The zirconium-nitrogen pair (Zr(Hf)–N(O)) in monoclinic hafnium oxide [P2₁/c] (charge 0, spin 1/2, on the O site with 3 Hf at a mean 2.08 Å, about C1 symmetry, nucleus: O with 3 Hf at 2.05 to 2.13 Å, 2.79 Å from the atom with the most spin) was studied in HSE06 (remark: this charge is never the stable one), where its a_iso(¹⁷O) equals -6.96 MHz, its uniaxial hyperfine constant b of the oxygen-17 nucleus (A∥ = a + 2b) equals -4.55 MHz, its site spin magnetisation (Voronoi-cell integration) equals 0.026 electrons, its Ns↑ − Ns↓ in the atom's PAW sphere equals 0.001 electrons and its p-projected spin magnetization within the atom's PAW sphere equals 0.022 electrons. The yttrium-scandium pair (Y(Hf)–Sc(Hf)) in ordered Hf₀.₅Zr₀.₅O₂ [Pc] (polar orthorhombic phase, Hf and Zr in alternate (001) planes, charge -1, spin 1/2, about C1 symmetry, nucleus: O with 1 Sc at 2.05 Å, 1 Zr at 2.14 Å, 1 O at 2.33 Å and 1 Y at 2.43 Å, with the most spin) was studied in PBEsol on HSE06 geometries (remark: this charge is never the stable one), where its a_iso(¹⁷O) equals -28.7 MHz, its uniaxial hyperfine constant b of the oxygen-17 nucleus (A∥ = a + 2b) equals -66.8 MHz, its ¹⁷O quadrupole coupling constant equals -7.05 MHz and its site spin magnetisation (Voronoi-cell integration) equals 0.447 electrons.